NaReO2F4 (P-42_1m, tetragonal) by r2SCAN+rVV10 with independent particles and HSE06's gap, at long wavelengths -> long-wavelength birefringence in the independent-particle approximation 0.021, independent-particle refractive index in the long-wavelength limit 1.72
AgMgF5 (C2/c) by r2SCAN with independent particles and HSE06's gap, at long wavelengths -> long-wavelength birefringence in the independent-particle approximation 0.396, independent-particle refractive index in the long-wavelength limit 1.72
MgAl2GeAs4 (I-4) by r2SCAN+rVV10 with independent particles and HSE06's gap, at long wavelengths -> long-wavelength birefringence in the independent-particle approximation 0.032, independent-particle refractive index in the long-wavelength limit 3.02
Cs2CdTiSe4 (C2/c, monoclinic) by r2SCAN with independent particles and HSE06's gap, at long wavelengths -> long-wavelength birefringence in the independent-particle approximation 0.063, independent-particle refractive index in the long-wavelength limit 2.21
MgTeCl6 (P-31c, trigonal) by r2SCAN+rVV10 with independent particles and G0W0's gap, at long wavelengths -> long-wavelength birefringence in the independent-particle approximation 0.040, independent-particle refractive index in the long-wavelength limit 1.99
CsBrCl4 (P-1) by r2SCAN+rVV10 with independent particles and HSE06's gap, at long wavelengths -> long-wavelength birefringence in the independent-particle approximation 0.566, independent-particle refractive index in the long-wavelength limit 1.97
InSb2S4Cl (C2/m, monoclinic) by r2SCAN+rVV10 with independent particles and HSE06's gap, at long wavelengths -> long-wavelength birefringence in the independent-particle approximation 0.207, independent-particle refractive index in the long-wavelength limit 3.05
Cs2PtS2 (Immm, orthorhombic) by r2SCAN+rVV10 with independent particles and HSE06's gap, at long wavelengths -> long-wavelength birefringence in the independent-particle approximation 0.504, independent-particle refractive index in the long-wavelength limit 2.32
Ca3SnH2 (Cmcm, orthorhombic) by r2SCAN with independent particles and r2SCAN's gap, at long wavelengths -> long-wavelength birefringence in the independent-particle approximation 0.264, independent-particle refractive index in the long-wavelength limit 3.48
AgAlTe2 (I-42d, tetragonal) by r2SCAN+rVV10 with independent particles and HSE06's gap, at long wavelengths -> long-wavelength birefringence in the independent-particle approximation 0.032, independent-particle refractive index in the long-wavelength limit 2.72
Cs3Nb(O2)4 (I-42m, tetragonal) by r2SCAN with independent particles and HSE06's gap, at long wavelengths -> long-wavelength birefringence in the independent-particle approximation 0.066, independent-particle refractive index in the long-wavelength limit 1.73
Ca4TiN4 (P-1, triclinic) by r2SCAN with independent particles and HSE06's gap, at long wavelengths -> long-wavelength birefringence in the independent-particle approximation 0.061, independent-particle refractive index in the long-wavelength limit 2.36
HgSbO3 (P-31m, trigonal) by r2SCAN with independent particles and HSE06's gap, at long wavelengths -> long-wavelength birefringence in the independent-particle approximation 0.277, independent-particle refractive index in the long-wavelength limit 2.01
Li3LaSb2 (P-3m1) by r2SCAN+rVV10 with independent particles and G0W0's gap, at long wavelengths -> long-wavelength birefringence in the independent-particle approximation 0.048, independent-particle refractive index in the long-wavelength limit 3.54
MgAsS3 (C2/m) by r2SCAN with independent particles and HSE06's gap, at long wavelengths -> long-wavelength birefringence in the independent-particle approximation 0.321, independent-particle refractive index in the long-wavelength limit 2.35
CsMoAsO6 (Ima2, orthorhombic) by r2SCAN with independent particles and HSE06's gap, at long wavelengths -> long-wavelength birefringence in the independent-particle approximation 0.081, independent-particle refractive index in the long-wavelength limit 2.19